{"formula": "fluorinated (001) surface of monoclinic HfO2 with a bridging F coverage of 7.6 nm⁻²", "case": "O atom (in C2H5O; bonded to C, and to Hf of the surface) of reacted Si(OEt)4 (split into C6H15O3Si (on Hf and O) and C2H5O (on Hf)), surface coverage 0.95 nm⁻²", "xc": "HSE06 ΔSCF on r²SCAN+rVV10 geometries", "remark": "its lab check passed, but had no case like this; one of several forms of this termination; the surface is metastable, as it has a lower form; other products may be lower", "O 1s binding energy (referenced to the vacuum level of the adsorbate-free surface, calibrated to one measured line) [eV]": 536.41, "O 1s relative binding energy (substrate line set to zero) [eV]": -0.07}
{"formula": "In-Zn-O in the amorphous phase (In:Zn at. ratio 1:1)", "case": "H atom (neighbours Zn at 1.70 Å (which has 4 O), Zn at 1.83 Å (4 O); nearest O at 2.60 and 2.76 Å) at interstitial H (charge -1; as H on metal; nearest metals Zn at 1.7 Å, Zn at 1.8 Å, Zn at 2.8 Å, Zn at 3.1 Å and In at 3.5 Å)", "xc": "r²SCAN", "remark": "such values missed their lab check, which had only other elements; a learned potential made the glass; usually not the lowest form at this charge", "C_Q (e²qQ/h) of ²H [MHz]": 0.034, "quadrupole asymmetry parameter η": 0.89}
{"formula": "gaseous Sn(OEt)", "case": "name: ethoxotin", "xc": "G0W0@ωB97X-D3(BJ)//ωB97X-D3(BJ)", "remark": "not checked against measurements", "binding energy of occupied level 13, counted from the highest, with levels of like energy grouped [eV]": 23.8, "binding energy of occupied level 14, counted from the highest, with levels of like energy grouped [eV]": 29.9}
{"formula": "In-Zn-O in the amorphous phase (In:Zn at. ratio 2:1)", "case": "Zn atom (bonded to 4 O; 2.47 Å from the defect) (the higher in shift of 2 such) at interstitial H (charge -1; as a hydroxyl; nearest metals Zn at 2.4 Å, Zn at 2.5 Å, Zn at 2.5 Å, Zn at 2.6 Å and In at 3.0 Å)", "xc": "r²SCAN", "remark": "not checked against measurements; a learned potential made the glass; it may ionize in a larger cell; metals trap two of the electrons, and in HSE06 such forms are almost never as stable as charge +1; without the cell's charged background, about 0.2 eV higher per unit of positive charge; with the core hole its sign may differ", "Zn 1s binding energy shift in the initial-state approximation, relative to the Zn mean in the pristine film [eV]": 0.44, "initial-state Zn 1s core-level shift (CLS) from the same atom's binding energy in the pristine structure [eV]": 0.21}
{"formula": "ZrHfO4", "sg": "Pc, No. 7", "case": "substitutional Ta impurity at the Hf site paired with a substitutional Ga impurity at the Hf site, polar orthorhombic phase, Hf and Zr in alternate (001) planes, charge 0, atom: O with 1 Ga at 2.06 Å, 2 Zr at 2.17 to 2.36 Å and 1 Ta at 2.21 Å, 2.1 Å from the defect", "xc": "HSE06 ΔSCF on r²SCAN geometries", "remark": "such values missed their lab check", "O 1s core-level shift relative to the same site in the perfect crystal [eV]": -0.17, "O 1s BE shift referenced to the mean over O sites in the pristine host [eV]": 0.06}
{"formula": "an extra Nb atom in amorphous Ti47N33O20", "case": "relaxed from the largest voids, mean over sites", "xc": "r²SCAN", "remark": "not checked against measurements; a learned potential made the glass; the glass settled further at some sites", "E_sol vs. bulk Nb [eV]": 0.54}
{"formula": "gaseous ZnEt2(thf)", "case": "name: diethyl(tetrahydrofuran)zinc", "xc": "G0W0@ωB97X-D3(BJ)//ωB97X-D3(BJ)", "remark": "not checked against measurements", "binding energy of occupied level 26, counted from the highest, with levels of like energy grouped [eV]": 25.3, "binding energy of occupied level 27, counted from the highest, with levels of like energy grouped [eV]": 32.4}
{"formula": "gaseous WF5(OEt)", "case": "name: ethoxopentafluorotungsten", "xc": "G0W0@ωB97X-D3(BJ)//ωB97X-D3(BJ)", "remark": "not checked against measurements", "binding energy of occupied level 1, counted from the highest, with levels of like energy grouped [eV]": 12.7, "binding energy of occupied level 2, counted from the highest, with levels of like energy grouped [eV]": 12.8, "binding energy of occupied level 3, counted from the highest, with levels of like energy grouped [eV]": 14.3, "binding energy of occupied level 4, counted from the highest, with levels of like energy grouped [eV]": 14.6, "binding energy of occupied level 5, counted from the highest, with levels of like energy grouped [eV]": 14.6, "binding energy of occupied level 6, counted from the highest, with levels of like energy grouped [eV]": 14.7}